First-principles data

Crystal & Space group & Method & Result \\
\hline
orthorhombic KH$_{2}$SeI & Pmma & r2SCAN+rVV10 & average Bader volume of K 23.3 Å³; average Bader volume of H 8.2 Å³; average Bader volume of Se 39.0 Å³; average Bader volume of I 57.7 Å³ \\
monoclinic Ca$_{3}$Ga$_{2}$Cl$_{8}$ & C2/m & r2SCAN+rVV10 & average Bader volume of Ca 13.0 Å³; average Bader volume of Ga 25.8 Å³; average Bader volume of Cl 34.4 Å³ \\
BaZnAsO & P-3m1 & DFT (r2SCAN) & average Bader volume of Ba 25.7 Å³; average Bader volume of Zn 15.8 Å³; average Bader volume of As 29.1 Å³; average Bader volume of O 16.6 Å³ \\
PdPtAg2 & R3m & DFT (r2SCAN) & average Bader volume of Pd 16.1 Å³; average Bader volume of Pt 17.6 Å³; average Bader volume of Ag 15.1 Å³ \\
triclinic Pt$_{13}$B$_{2}$ & P$\bar{1}$ & DFT (r2SCAN) & average Bader volume of Pt 16.8 Å³; average Bader volume of B 5.1 Å³ \\
monoclinic Li$_{3}$Lu(BO$_{3}$)$_{2}$ & P2$_{1}$/c & DFT (r2SCAN) & average Bader volume of Li 3.2 Å³; average Bader volume of Lu 11.9 Å³; average Bader volume of B 1.5 Å³; average Bader volume of O 16.2 Å³ \\
Mn2Au & I4/mmm & DFT (r2SCAN) & average Bader volume of Mn 12.5 Å³; average Bader volume of Au 21.9 Å³ \\
tetragonal FeCo$_{2}$SnN & P4/mmm & DFT (r2SCAN) & average Bader volume of Fe 10.2 Å³; average Bader volume of Co 10.8 Å³; average Bader volume of Sn 17.3 Å³; average Bader volume of N 8.3 Å³ \\
orthorhombic LaSbO$_{2}$Se & Cmcm & DFT (r2SCAN) & average Bader volume of La 19.2 Å³; average Bader volume of Sb 17.1 Å³; average Bader volume of O 12.8 Å³; average Bader volume of Se 30.4 Å³ \\
monoclinic MgGa$_{2}$TeSe$_{6}$ & C2/c & r2SCAN+rVV10 & average Bader volume of Mg 6.2 Å³; average Bader volume of Ga 14.3 Å³; average Bader volume of Te 24.4 Å³; average Bader volume of Se 31.6 Å³ \\
C14 Laves phase YTc$_{2}$ & - & DFT (r2SCAN) & average Bader volume of Y 14.4 Å³; average Bader volume of Tc 20.3 Å³ \\
MnCu2Al3 & P4/mmm & DFT (r2SCAN) & average Bader volume of Mn 15.8 Å³; average Bader volume of Cu 17.7 Å³; average Bader volume of Al 9.3 Å³ \\
tetragonal PrRuSi & P4/nmm & DFT (r2SCAN) & average Bader volume of Pr 24.4 Å³; average Bader volume of Ru 18.7 Å³; average Bader volume of Si 19.9 Å³ \\
hexagonal BaMg$_{3}$Rh$_{2}$ & P6/mmm & DFT (r2SCAN) & average Bader volume of Ba 28.9 Å³; average Bader volume of Mg 8.3 Å³; average Bader volume of Rh 39.3 Å³ \\
triclinic La$_{3}$Mo$_{2}$O$_{10}$ & P1 & r2SCAN+U & average Bader volume of La 18.3 Å³; average Bader volume of Mo 10.0 Å³; average Bader volume of O 14.1 Å³ \\
cubic Tl$_{2}$AgAlF$_{6}$ & Fm$\bar{3}$m & DFT (r2SCAN) & average Bader volume of Tl 26.4 Å³; average Bader volume of Ag 17.9 Å³; average Bader volume of Al 3.0 Å³; average Bader volume of F 13.2 Å³ \\
triclinic Cu$_{6}$OF$_{11}$ & P1 & DFT (r2SCAN) & average Bader volume of Cu 8.9 Å³; average Bader volume of O 12.5 Å³; average Bader volume of F 12.3 Å³ \\
A15 Ta$_{3}$Sn & - & DFT (r2SCAN) & average Bader volume of Ta 17.6 Å³; average Bader volume of Sn 21.2 Å³ \\
orthorhombic V$_{3}$W$_{3}$Mo$_{2}$ & Immm & DFT (r2SCAN) & average Bader volume of V 10.3 Å³; average Bader volume of W 18.5 Å³; average Bader volume of Mo 15.8 Å³ \\
monoclinic Rb$_{2}$Cd$_{2}$O$_{3}$ & P2$_{1}$/c & DFT (r2SCAN) & average Bader volume of Rb 25.2 Å³; average Bader volume of Cd 18.0 Å³; average Bader volume of O 16.5 Å³ \\
monoclinic Y$_{6}$Bi$_{5}$Sb & C2/m & r2SCAN+rVV10 & average Bader volume of Y 17.3 Å³; average Bader volume of Bi 44.6 Å³; average Bader volume of Sb 43.5 Å³ \\
monoclinic Na$_{2}$LaNpO$_{6}$ & P2$_{1}$/c & DFT (r2SCAN) & average Bader volume of Na 8.7 Å³; average Bader volume of La 19.1 Å³; average Bader volume of Np 13.2 Å³; average Bader volume of O 16.0 Å³ \\
tetragonal YHfIn$_{6}$ & P4/mmm & DFT (r2SCAN) & average Bader volume of Y 17.0 Å³; average Bader volume of Hf 18.6 Å³; average Bader volume of In 25.2 Å³ \\
tetragonal Sc$_{3}$Pd$_{12}$Bi & P4/mmm & DFT (r2SCAN) & average Bader volume of Sc 9.9 Å³; average Bader volume of Pd 17.4 Å³; average Bader volume of Bi 18.3 Å³ \\
K(NH3)2Cl & C2/c & r2SCAN+rVV10 & average Bader volume of K 20.0 Å³; average Bader volume of N 17.9 Å³; average Bader volume of H 3.7 Å³; average Bader volume of Cl 34.4 Å³ \\
orthorhombic Ti$_{2}$P & Pnma & DFT (r2SCAN) & average Bader volume of Ti 11.5 Å³; average Bader volume of P 21.1 Å³ \\
K5SnSb3 & P21/c & r2SCAN+rVV10 & average Bader volume of K 25.2 Å³; average Bader volume of Sn 29.8 Å³; average Bader volume of Sb 60.9 Å³ \\
monoclinic Mg$_{5}$In$_{12}$Sn$_{2}$ & C2/m & DFT (r2SCAN) & average Bader volume of Mg 9.1 Å³; average Bader volume of In 30.8 Å³; average Bader volume of Sn 31.9 Å³ \\
tetragonal ordered Nb$_{2}$W$_{2.5}$Mo$_{0.5}$ & P4/mmm & DFT (r2SCAN) & average Bader volume of Nb 14.2 Å³; average Bader volume of W 18.8 Å³; average Bader volume of Mo 15.4 Å³ \\
tetragonal Th$_{3}$Ga$_{2}$ & P4/mbm & DFT (r2SCAN) & average Bader volume of Th 28.8 Å³; average Bader volume of Ga 24.9 Å³ \\
Ba2Sn3 & Cmce & DFT (r2SCAN) & average Bader volume of Ba 31.0 Å³; average Bader volume of Sn 38.6 Å³ \\
orthorhombic La$_{2}$AuZn$_{3}$ & Pmm2 & DFT (r2SCAN) & average Bader volume of La 23.2 Å³; average Bader volume of Au 28.1 Å³; average Bader volume of Zn 21.4 Å³ \\